Calculated properties

HSE06@PBE gives KPb2PCl2 in P-6m2 (pressurized to 2 GPa) a computed direct band gap of 1.019 eV. DFT (LDA) gives GaAlP2 in P-4m2 ((001) biaxial strain, ε = +2%) a mean atomic volume of 20.4 Å^3/atom. LAK predicts that Mg3HgSTe3 in Pmm2 has a computed direct band gap of 1.781 eV. PET-OMAD-S (machine-learned potential) predicts that MgZnO2 in P3m1 (-2.25% biaxial strain in (0001), no Poisson relaxation) has an E_strained − E_unstrained of 11.89 meV per atom and an average in-plane stress (tensile positive) of -7.522 GPa. DFT-PBE gives VMoC in P3m1 (+0.5% biaxial strain in the (11-20) plane) a computed E_gap of 0.00 eV. In the lab, unstrained VMoC (hexagonal) shows a band gap of 0 eV (a metal, no gap). WC gives Pb3ZrTi2O9 in Cm ((001) biaxial strain, ε = -0.5%) a harmonic average of the effective mass of holes over crystal directions of 0.514 mₑ. DFT (LDA) predicts that silver aluminum ditelluride in Pm (uniaxial [100] strain of +3%) has a computed E_gap of 0.00 eV. Experimentally, unstrained AgAlTe2 (I-42d) has a band gap of 2.27 eV. GW (G0W0 from PBE) predicts that anatase titanium(IV) oxide (pressurized to 4 GPa) has a computed direct band gap of 3.987 eV. When TiO2 (anatase, I41/amd) at ambient pressure is measured, the smallest direct gap is 3.5 eV. SevenNet-0 (machine-learned potential) predicts that LuPb2AsO6 in P4/mmm has an E_f of -1.65 eV/atom. PET-OMat-S (machine-learned potential) predicts that B2 CoGa in Pm-3m (lattice fixed to that of CoAl) (remark: without LO-TO splitting) has a highest-frequency Γ mode without LO–TO splitting of 244 1/cm. PBE+D3(BJ) predicts that PrBiTe2Cl2 in P4mm has a highest spin magnetic moment among all atomic sites of 1.943 Bohr magnetons. DFT-PBEsol gives HfTiN2 in P4/mmm ((100) biaxial strain, ε = -0.5%) a c lattice constant of 4.346 Å, a density ρ of 10.17 g cm⁻³, a mean nearest-neighbour (NN) spacing of 2.173 Å, a shortest Ti–neighbor distance in the first coordination shell of 2.173 Å, a maximum first-shell bond length around titanium of 2.187 Å and a strain perpendicular to the (100) plane of 0.308 %. DFT-HSE06 gives YScAlN3 in P3m1 (-1.2% uniaxial strain along [1-100]) a computed E_gap of 1.25 eV. DFT-r2SCAN predicts that SnWO5 in Pm (+0.75% biaxial strain in the (010) plane) has a lattice parameter along the a axis of 3.821 Å, a length of lattice vector b of 3.774 Å, a c lattice constant of 6.746 Å, a density ρ of 6.588 g cm⁻³, a mean nearest-neighbour (NN) spacing of 1.894 Å and a shortest W–neighbor distance in the first coordination shell of 1.799 Å. DFT-r2SCAN predicts that HfVO4 in P4/mmm (pressurized to 12 GPa) has a computed E_gap of 0.00 eV. DFT-PBEsol gives MgLu2O4 in I4/mmm a density ρ of 9.102 g cm⁻³, a mean nearest-neighbour (NN) spacing of 1.996 Å, a lattice parameter along the a axis of 3.731 Å, a c lattice constant of 11.49 Å and a mean first-shell distance ⟨R⟩ for the Lu site of 2.097 Å.